DFT results

At the r2SCAN level, La2MnGe4 [Amm2] shows a maximum magnetic moment on an individual atom of 3.46 μ_B, a magnetic polarization J of 0.00 T, a magnitude of the spin polarisation of the Fermi-level density of states of 0.00 % and an energy of the lowest non-ferromagnetic order relative to the ferromagnetic state of -30 meV per magnetic atom.
At the r2SCAN+U level, Ba<sub>5</sub>Ti<sub>4</sub>MoO<sub>15</sub> [Cmmm] shows a maximum magnetic moment on an individual atom of 1.09 μ_B, a magnetic polarization J of 0.00 T, a magnitude of the spin polarisation of the Fermi-level density of states of 0.00 % and an energy of the lowest non-ferromagnetic order relative to the ferromagnetic state of -23 meV per magnetic atom.
At the r2SCAN+U level, triclinic AgMnF6 [No. 2] shows a maximum magnetic moment on an individual atom of 2.46 μ_B, a magnetic polarization J of 0.23 T and an energy of the lowest non-ferromagnetic order relative to the ferromagnetic state of -18 meV per magnetic atom.
According to r2SCAN, Co<sub>2</sub>Ni<sub>5</sub> [C2/c] has a maximum magnetic moment on an individual atom of 2.03 μ_B, a magnetic polarization J of 1.17 T, a magnitude of the spin polarisation of the Fermi-level density of states of 74 % and an energy of the lowest non-ferromagnetic order relative to the ferromagnetic state of 51 meV per magnetic atom.
According to r2SCAN, FeGaAl [Pmmm] has a maximum magnetic moment on an individual atom of 1.92 μ_B, a magnetic polarization J of 0.00 T, a magnitude of the spin polarisation of the Fermi-level density of states of 0.00 % and an energy of the lowest non-ferromagnetic order relative to the ferromagnetic state of -83 meV per magnetic atom.
According to r2SCAN, L21 Ni<sub>2</sub>FeAl has a maximum magnetic moment on an individual atom of 3.09 μ_B, a magnetic polarization J of 0.94 T, a magnitude of the spin polarisation of the Fermi-level density of states of 63 % and an energy of the lowest non-ferromagnetic order relative to the ferromagnetic state of 16 meV per magnetic atom.
According to r2SCAN, Ti<sub>5</sub>Mn<sub>4</sub>In [P4/mmm] (remark: the magnetic order is undecided) has a maximum magnetic moment on an individual atom of 2.43 μ_B, a magnetic polarization J of 0.167 T and a magnitude of the spin polarisation of the Fermi-level density of states of 52 %.
At the r2SCAN level, GdYAl [Pnma] (remark: the magnetic order is undecided) shows a maximum magnetic moment on an individual atom of 7.45 μ_B, a magnetic polarization J of 1.15 T, a magnitude of the spin polarisation of the Fermi-level density of states of 58 % and an energy of the lowest non-ferromagnetic order relative to the ferromagnetic state of 2 meV per magnetic atom.